Calculated properties

## Pb substituting for Cu at the Σ9 (221)[1-10] symmetric tilt grain boundary in fcc Cu, one Pb atom per 0.39 nm² of boundary, pulled along its normal at 0 K with the lateral lattice held, 80-site bicrystal 5.1 Å across at its narrowest with boundaries 12 Å apart, strain counted from the clean bicrystal's length
DFT-r2SCAN results
remark: a rearranged structure's, as it gave way in part first, so it may depend much on the loading steps
most-stretched Cu–Cu bond length at peak stress: 4.20 Å
radius of the largest void at peak stress, measured to the nearest nucleus: 2.4 Å
largest lateral slip between neighbouring atoms at the highest stress: 1.6 Å

## Cu3Sn [Pmmn], D0a structure, axes b < c < a, in shear on (010) along [100], other stresses relaxed
DFT-r2SCAN results
Cu–Cu distance for the most elongated Cu–Cu neighbor pair under 0% shear strain: 2.625 Å
Cu–Cu distance for the most elongated Cu–Cu neighbor pair under 1.4% shear strain: 2.643 Å
Cu–Cu distance for the most elongated Cu–Cu neighbor pair under 3.5% shear strain: 2.676 Å
Cu–Cu distance for the most elongated Cu–Cu neighbor pair under 7% shear strain: 2.740 Å
Cu–Cu distance for the most elongated Cu–Cu neighbor pair under 10.5% shear strain: 2.811 Å
Cu–Cu distance for the most elongated Cu–Cu neighbor pair under 14% shear strain: 2.896 Å